r²SCAN-L predicts that SSc (P63/mmc) has a density of states within about 0.4 eV of the Fermi energy of 0.598 states/eV per atom.
r²SCAN predicts that the (110) facet of Fe4Mo (I4/m) (t_film = 4.5 Å) (remark: doubtful: it includes the strain energy of another functional's geometry) has a surface formation energy of 2.81 J m-2.
HISS gives the (100) facet of As4BeGe2Zn (I-4) (t_film = 13.8 Å) an E_vac − E_VBM of 5.67 eV.
rVV10 predicts that PtTe6V2 (C2/m) (remark: without LO-TO splitting) has a top zone-centre optical mode of 260 cm-1.
r²SCAN gives a neutral Mg vacancy (site 4 of 5) in Mg12RhIn3 (P4/mmm) (32-atom cell) a density of states within about 0.4 eV of the Fermi energy of 0.413 states/eV per atom.
r²SCAN predicts that Ag substituting for Pd (site 4 of 4) in ZrMn2Pd9 (P4/mmm) (1 in 18) (remark: doubtful: it includes the strain energy of another functional's geometry) has a substitution energy E_sub of 0.48 eV.
MACE-MPA-0 (machine-learned potential) predicts that a neutral Ag vacancy (site 3 of 3) in Au4Ag3Bi (Pmma) (32-atom cell, from the pure elements) (remark: doubtful: the cell, or its vacuum, may be too small for this result) has a formation enthalpy of 0.31 eV.
rVV10 predicts that a Ga substitutional on Ge (Ga(Ge)) (site 3 of 3) in Ge3Se2Sn3Te4 (P1) (1 out of 6) has a cell parameter a of 4.343 Å, a length of lattice vector b of 7.450 Å, a cell parameter along the c axis of 11.90 Å, an average distance from the dopant site to its 6 nearest neighbors of 3.090 Å and a relative change in mean atomic volume of -0.908 %.
HSEsol predicts that the (11-20) surface of VTlF2 (R-3m) (6.5 Å film) has a magnetic moment of 0.71 Bohr magnetons per atom.
r²SCAN gives a Zr substitutional on W (Zr(W)) in GeSi3TaW (P4mm) (1 out of 4) a density of states within about 0.4 eV of the Fermi energy of 0.252 states/eV per atom.
r²SCAN+rVV10 gives Fe2O7P2 (C2/m) a maximum site-projected spin moment of 3.690 Bohr magnetons.
r²SCAN predicts that Mn substituting for Ta in Ta3Co (Pm-3n) (1 in 24) (remark: doubtful) has a substitution energy E_sub of 0.26 eV.
r²SCAN predicts that GeSiSn (Imma) has a cell parameter a of 4.124 Å, a length of lattice vector b of 4.181 Å, a cell parameter along the c axis of 17.82 Å, a density of 4.744 g/cm³, a nearest-neighbor distance averaged over all atoms of 2.497 Å and a closest contact distance among atoms other than hydrogen of 2.456 Å.
SOGGA gives AsBrSr2 (I41/amd) a directionally averaged hole effective mass (harmonic mean) of 0.464 m0, a G_H of 21.37 GPa, an E_Hill of 52.61 GPa, an elastic tensor component C11 of 93.72 GPa, an elastic tensor component C12 of 11.86 GPa and an elastic tensor component C13 of 11.43 GPa.
BLYP predicts that O6RuSb2Sr3 (P-3m1) has a density of states within about 0.4 eV of the Fermi energy of 0.344 states/eV per atom.
SCAN gives the (11-20) facet of CsRhSe2 (R3m) (t_film = 3.9 Å) a vacuum work function of 2.91 eV.
GGA-PBEsol predicts that F6HgLiRb2 (Fm-3m) has a density of states within about 0.4 eV of the Fermi energy of 0.457 states/eV per atom, a G_H of 14.84 GPa, an E_Hill of 39.95 GPa, an elastic tensor component C11 of 54.63 GPa, an elastic tensor component C12 of 37.48 GPa and an elastic tensor component C44 of 21.43 GPa.
PBEsol0 gives Ba2SrSnTe4 (Amm2) a calculated bandgap of 2.13 eV.
r²SCAN gives a neutral vacancy on the Pd sublattice (V(Pd)) (next to 2 Au, 1 Ca and 6 Pd) in AuCaPd3 (Imma) (cell size N_atoms = 30) a mean outward displacement of first-shell atoms from the defect site of -0.103 Å and a maximum host-atom displacement Δr_max of 0.403 Å.
HSE06 gives the (001) surface of V8Mo4Cr (C2/m) (9.1 Å film) (remark: doubtful: it includes the strain energy of another functional's geometry) a surface formation energy of 3.18 J m-2.
TM predicts that MnPd6V2 (C2/m) (remark: doubtful) has a density of states within about 0.2 eV of the Fermi energy of 0.937 states/eV per atom, a spin polarization near the Fermi level of -22.72 % and a maximum site-projected spin moment of 3.787 Bohr magnetons.
HSE06+D3(BJ) predicts that a neutral vacancy on the Se sublattice (V(Se)) (site 3 of 3) in PtSSe3Ta (P3m1) (24-atom supercell, referenced to the pure elements) (remark: doubtful: it includes the strain energy of another functional's geometry) has a formation enthalpy of 2.39 eV.
GGA-PBEsol predicts that Si substituting for P (site 2 of 2) in CsP2H3O6 (P-1) (1 in 4) has a total spin moment m_s of the cell of 1 Bohr magnetons and a maximum site-projected spin moment of 0.096 Bohr magnetons.
r²SCAN+SOC gives Bi2GaZr6 (P-62m) a density of states within about 0.4 eV of the Fermi energy of 0.426 states/eV per atom.
LDA predicts that the (11-20) facet of Al2Hf2Ni3Pd (P3m1) (t_film = 10.2 Å) has a vacuum work function of 4.64 eV.
GGA-PBEsol gives the (110) facet of AlAs3In2 (Cmc21) (t_film = 12.4 Å) a calculated bandgap of 1.08 eV.
r²SCAN+SOC gives CHf2Sn (R-3m) a density of states within about 0.4 eV of the Fermi energy of 0.434 states/eV per atom.
GGA-PBEsol predicts that the (001) facet of CoLaO3 (Pnma) (t_film = 8.1 Å) has a magnetic moment of 0.32 Bohr magnetons per atom.
HSE06 predicts that Co2AuSn (Pmmm) (under +1% of biaxial strain in the (100) plane ({110} on the underlying tetragonal axes)) (remark: doubtful: it relaxed to a cell whose proportions differ from the given one's by over 8%) has a density of states within about 0.4 eV of the Fermi energy of 0.259 states/eV per atom, a spin polarization near the Fermi level of -10.39 % and a maximum site-projected spin moment of 2.030 Bohr magnetons.
r²SCAN+rVV10 gives Ga8MgNi6 (R-3) a volume per atom of 13.7 Å^3/atom.
HISS predicts that a neutral vacancy on the Sc sublattice (V(Sc)) (next to 3 Si and 3 Te) in Sc8SeSi3Te4 (R-3m) (cell size N_atoms = 32) has a density of states within about 0.4 eV of the Fermi energy of 0.213 states/eV per atom.
r²SCAN gives the (11-20) facet of AsBa2GePd6 (R-3m) (t_film = 10.0 Å) a vacuum work function of 3.81 eV.